a Si vacancy near the SiO2/4H-SiC(1-100) interface (0.2 Å into 4H-SiC from interface 2, site bonded to 3 C + 1 O) was studied in hybrid DFT (HSE06) (remark: one site in one model; the defect moves or rebonds away from this site; this method missed its lab check), where its effective correlation energy U_eff at charge state +1 equals 0.65 eV.